formula & symmetry & case & functional & remark & result \\
\hline
Fe9 Ni2 Pt1 & No. 123 & Al-for-Fe substitution (AlFe) (next to 8 Fe), site fraction 1/18 & GGA-PBEsol & doubtful: the cells may differ in a second way, such as a distortion that only some of them made, so their differences needn't come from the stated change & total spin magnetic moment of the cell 39.06 μ_B \\
SnSi5CGe5 & Cm & - & HISS & - & density of states within about 0.4 eV of the Fermi energy 0.046 states/eV per atom \\
ordered Mg$_{0.25}$Zn$_{0.75}$O(100) & No. 139 & slab thickness = 8.5 Å & r2SCAN+D4 & - & ionization energy 4.92 eV \\
C1 Si11 & No. 156 & B-for-C substitution (BC), site fraction 1/4 & r²SCAN & - & density of states within about 0.4 eV of the Fermi energy 0.077 states/eV per atom \\
CoAg3Al3 & R3m & neutral Al vacancy (site 3 of 3), 28-atom cell & GGA-PBEsol & doubtful: the cells may differ in a second way, such as a distortion that only some of them made, so their differences needn't come from the stated change & displacement d$_{max}$ of the most displaced host atom 0.215 Å \\
MgZn2S3 & Cmc21 & (100) surface, 17.4 Å film & PBEsol+U & doubtful: it includes the strain energy of another functional's geometry & surface energy 0.47 J/m2 \\
PZT 50/50 & No. 8 & H-for-O substitution (HO) (next to 2 Zr), site fraction 1/18 & HSE & doubtful: the cell isn't fully relaxed & theoretical width of the largest electronic gap close to E$_F$ 2.294 eV; theoretical energy gap between occupied and unoccupied states 1.219 eV; total spin magnetic moment of the cell 1 μ_B; highest spin moment of any atom 0.679 μ_B \\
CuC$_3$NH$_4$I & No. 2 & freestanding sheet, 1L nanosheet & r2SCAN+D4+SOC & - & electron affinity 3.42 eV \\
Au2 N1 Sr4 & No. 139 & neutral Au antisite on the Sr site (AuSr) (14-fold site), 35-atom supercell, referenced to the pure elements & HSE & doubtful: it includes the strain energy of another functional's geometry & formation energy 0.82 eV \\
Co8 Pd1 & No. 139 & neutral Co-site vacancy (VCo) (next to 11 Co and 1 Pd), 27-atom supercell & GGA-PBEsol & - & density of states within about 0.4 eV of the Fermi energy 1.101 states/eV per atom; spin polarisation of the electronic states near the Fermi level -62.80 %; total spin magnetic moment of the cell 39.2 μ_B; highest spin moment of any atom 1.778 μ_B \\
HfVGaN & P-3m1 & neutral Hf-on-Ga antisite, 32-atom cell, from the pure elements & r²SCAN & - & formation energy 1.17 eV \\
O3 Sr2 Y1 & No. 12 & - & HSE & - & theoretical bandgap energy 0.00 eV \\